Calculated properties

C12H15N5O3 (#2) / r²SCAN+rVV10 / mean Bader basin volume (C): 8.1 Å³ / mean Bader basin volume (H): 5.9 Å³ / mean Bader basin volume (O): 16.8 Å³ / mean Bader basin volume (N): 14.1 Å³
FePt2Cu (#139) / r²SCAN / mean Bader basin volume (Fe): 9.6 Å³ / mean Bader basin volume (Pt): 17.4 Å³ / mean Bader basin volume (Cu): 10.3 Å³
Zn4SeS3 (#160) / r²SCAN / mean Bader basin volume (Zn): 13.5 Å³ / mean Bader basin volume (Se): 29.2 Å³ / mean Bader basin volume (S): 26.5 Å³
Mg3Ga3Sn (#65) / r²SCAN / mean Bader basin volume (Mg): 7.0 Å³ / mean Bader basin volume (Ga): 28.2 Å³ / mean Bader basin volume (Sn): 37.8 Å³
YSc4In5 (#123) / r²SCAN / mean Bader basin volume (Y): 18.2 Å³ / mean Bader basin volume (Sc): 13.9 Å³ / mean Bader basin volume (In): 31.4 Å³
Ac2MgHfS6 (#14) / r²SCAN / mean Bader basin volume (Mg): 5.6 Å³ / mean Bader basin volume (Ac): 24.1 Å³ / mean Bader basin volume (Hf): 12.1 Å³ / mean Bader basin volume (S): 28.6 Å³
C12H11BrN2O (#2) / r²SCAN+rVV10 / mean Bader basin volume (C): 9.9 Å³ / mean Bader basin volume (H): 6.7 Å³ / mean Bader basin volume (O): 12.7 Å³ / mean Bader basin volume (N): 15.4 Å³ / mean Bader basin volume (Br): 36.2 Å³
LiNb2B6 (#191) / r²SCAN / mean Bader basin volume (Li): 2.8 Å³ / mean Bader basin volume (Nb): 11.6 Å³ / mean Bader basin volume (B): 9.1 Å³
Cs4CuSb2Br12 (#12) / r²SCAN+U+rVV10 / mean Bader basin volume (Cs): 37.9 Å³ / mean Bader basin volume (Cu): 12.4 Å³ / mean Bader basin volume (Sb): 19.3 Å³ / mean Bader basin volume (Br): 36.6 Å³
C10H13BrO4S (#2) / r²SCAN+rVV10 / mean Bader basin volume (C): 8.2 Å³ / mean Bader basin volume (H): 6.0 Å³ / mean Bader basin volume (O): 17.5 Å³ / mean Bader basin volume (S): 6.9 Å³ / mean Bader basin volume (Br): 34.6 Å³
La3RhGa3Ge2 (#189) / r²SCAN / mean Bader basin volume (La): 22.5 Å³ / mean Bader basin volume (Rh): 22.2 Å³ / mean Bader basin volume (Ga): 19.6 Å³ / mean Bader basin volume (Ge): 27.0 Å³
La2AuZn (#225) / r²SCAN / mean Bader basin volume (La): 24.1 Å³ / mean Bader basin volume (Au): 32.8 Å³ / mean Bader basin volume (Zn): 26.2 Å³
Ti2TaAg (#123) / r²SCAN / mean Bader basin volume (Ti): 12.3 Å³ / mean Bader basin volume (Ta): 23.2 Å³ / mean Bader basin volume (Ag): 22.0 Å³
Nb2RuB2 (P4/mbm) / r²SCAN / mean Bader basin volume (Nb): 11.9 Å³ / mean Bader basin volume (Ru): 15.8 Å³ / mean Bader basin volume (B): 9.8 Å³
Zr2Pd2CuAuIn2 (#115) / r²SCAN / mean Bader basin volume (Zr): 14.0 Å³ / mean Bader basin volume (Pd): 20.3 Å³ / mean Bader basin volume (Cu): 16.0 Å³ / mean Bader basin volume (Au): 22.3 Å³ / mean Bader basin volume (In): 18.0 Å³
C5H5Br2N3 (#60) / r²SCAN+rVV10 / mean Bader basin volume (C): 8.6 Å³ / mean Bader basin volume (H): 3.7 Å³ / mean Bader basin volume (N): 14.9 Å³ / mean Bader basin volume (Br): 33.3 Å³